Simulation summary

β-Si3N4, Os_Si defect, charge +2, spin 1, about Cs symmetry, nucleus: Os with 4 N at 1.81 to 1.89 Å, part of the defect and with the most spin | DD-PBE0 on HSE06 geometries (remark: transition-metal guests' couplings missed their lab check; the ground state is unsure; the orbital term is left out, and may be large; the isotropic part lacks core polarization) | b(¹⁸⁹Os) (with A∥ = a + 2b): -21.8 MHz
hydroxylated bixbyite Y2O3(111) surface with a bridging OH density of 3.1 nm⁻², reaction OH* + MeSO3H → O3SMe* + H2O (surface group's replacement), lateral cell area of 1.94 nm² | RPBE//r²SCAN+rVV10 (remark: not checked against measurements; a barrierless path may exist; a higher saddle may lie on the way; a lower path may exist; the product isn't quite the equation's; the saddle covers only a later part of the step; the saddle covers only part of the step; the saddle may be that of another motion) | reverse barrier from the adsorbed products: 0.60 eV